* SrCaPtAl (space group No. 160): rMS-RPBEl mean density of states in a window of roughly ±0.4 eV centred on EF 0.754 states/eV per atom